Simulation summary

LiNbRuSi [F-43m, no. 216]
functional: DFT (LDA)
min. optical phonon freq. at Γ (imag. as negative): 238.8 cm-1

Ni2HfGe2 [I4/mmm, no. 139]
functional: SevenNet-l3i5 (machine-learned potential)
min. optical phonon freq. at Γ (imag. as negative): 82.57 cm-1

Sn4CSi3 [Amm2, no. 38]
functional: GFN1-xTB (tight binding)
min. optical phonon freq. at Γ (imag. as negative): -46.07 cm-1

CaMg2Hf9O3 [P-3m1, no. 164]
functional: MACE-MPA-0 (machine-learned potential)
min. optical phonon freq. at Γ (imag. as negative): 61.06 cm-1